Simulation summary

[r2SCAN+rVV10] K3YU2S6 (C2/m, #12): principal component of the electric field gradient at the yttrium site = 1.65 ×10²¹ V/m², EFG asymmetry parameter η at the Y site = 0.10